HISS predicts that Mo$_{3}$VSe$_{8}$ (P$\bar{6}$m2, #187) has a largest spin moment on one atom of 1.287 μB.
r2SCAN meta-GGA predicts that the (11$\bar{2}$0) SrNi$_{2}$F$_{6}$ surface (P$\bar{3}$1m, #162) (5.2 Å film) has a largest spin moment on one atom of 1.705 μB.
rVV10 gives a bismuth-on-molybdenum substitution in ε-molybdenum trioxide (12.5% Bi) (remark: doubtful: differences from other cells or methods may come from unequal k-meshes, smearings or other settings) a largest spin moment on one atom of 0.772 μB.
DD-RSH-CAM predicts that N substituting for O (site 1 of 2) in LuH2O2Cl (Pnma) (1 in 16) (remark: doubtful: the result may have an error that comes from the set-up or the analysis) has a largest spin moment on one atom of 0.278 μB.